Simulation summary

Within PBEsol on HSE06 geometries, the Fe interstitial in alpha-GaN (charge +2, spin 2, about Cs symmetry, nucleus: Ga with 4 N at 1.93 to 1.98 Å, 4.06 Å from the atom with the most spin, mean of 2 alike) (remark: the isotropic part lacks core polarization) is found to have an isotropic ⁶⁹Ga hyperfine coupling a of 28.2 MHz and an axial ⁶⁹Ga hyperfine coupling b (A∥ = a + 2b) of 2.06 MHz. Within r2SCAN on HSE06 geometries, a Ga self-interstitial in beta-Ga2O3 [C2/m, no. 12] (charge +2, spin 1/2, about Cs symmetry, nucleus: Ga with 4 O at 1.86 to 2.00 Å and 1 Ga at 2.49 Å, part of the defect, 2.49 Å from the atom with the most spin) (remark: this charge is never the stable one; the isotropic part lacks core polarization; in a test radical the isotropic part was over 25% off the all-electron value) is found to have an isotropic ⁶⁹Ga hyperfine coupling a of 903 MHz and an axial ⁶⁹Ga hyperfine coupling b (A∥ = a + 2b) of 43.5 MHz. Within r2SCAN on HSE06 geometries, a Zn-on-Ga antisite complexed with Al at the Ga position in InGaZnO4 [P2/m, no. 10] (Ga and Zn ordered in rows, charge 0, spin 1/2, about Cs symmetry, nucleus: Ga with 5 O at 1.88 to 2.19 Å, 4.06 Å from the atom with the most spin, mean of 2 alike) (remark: the isotropic part lacks core polarization; in a test radical the isotropic part was over 25% off the all-electron value) is found to have an isotropic ⁶⁹Ga hyperfine coupling a of -4.60 MHz and an axial ⁶⁹Ga hyperfine coupling b (A∥ = a + 2b) of 0.21 MHz. Within HSE06, the H interstitial complexed with an As vacancy in ZB GaAs (charge +1, spin 1/2, about Cs symmetry, nucleus: Ga with 1 H at 1.60 Å and 3 As at 2.45 to 2.46 Å, 3.94 Å from the atom with the most spin) (remark: this charge is never the stable one; the isotropic part lacks core polarization) is found to have an isotropic ⁶⁹Ga hyperfine coupling a of 382 MHz and an axial ⁶⁹Ga hyperfine coupling b (A∥ = a + 2b) of 12.4 MHz.